* NiCu₂Zn₃ (P3̄m1), neutral missing Zn atom (v_Zn) (next to 5 Cu and 3 Ni), 36-atom cell: r²SCAN electronic DOS in a window of about ±0.4 eV centered on the Fermi energy 0.358 states/eV per atom
* TiTa₃NbC₅ (Cm), neutral missing C atom (v_C) (next to 1 Nb and 5 Ta), 30-atom cell: PBEsol electronic DOS in a window of about ±0.4 eV centered on the Fermi energy 0.309 states/eV per atom
* LaRhNiSnAs (P4/nmm), neutral missing As atom (v_As), 30-atom cell: PBEsol electronic DOS in a window of about ±0.4 eV centered on the Fermi energy 0.660 states/eV per atom
* CrWTiHf₂N₅ (Imm2): r²SCAN (remark: doubtful) electronic DOS in a window of about ±0.4 eV centered on the Fermi energy 0.391 states/eV per atom, spin polarisation of the electronic states near the Fermi level -14.15 %, highest spin moment of any atom 2.755 μB
* HfCr3C2N2 (P-1): r²SCAN electronic DOS in a window of about ±0.4 eV centered on the Fermi energy 0.494 states/eV per atom
* BaYIn₂ (P4/mmm), neutral Y-on-In antisite (Y_In), 32-atom cell: PBEsol electronic DOS in a window of about ±0.4 eV centered on the Fermi energy 0.811 states/eV per atom
* Ta₈Co₁₅IrAl₈ (F4̄3m): HSEsol electronic DOS in a window of about ±0.4 eV centered on the Fermi energy 0.151 states/eV per atom, spin polarisation of the electronic states near the Fermi level 86.08 %, highest spin moment of any atom 1.436 μB
* TiRhAs (P31m), neutral missing Rh atom (v_Rh), 27-atom cell: HSE06 electronic DOS in a window of about ±0.4 eV centered on the Fermi energy 0.477 states/eV per atom